B4ThW (Cmmm, no. 65), (010) slab, 4.8 Å thin film / r2SCAN / surface energy 2.53 J/m2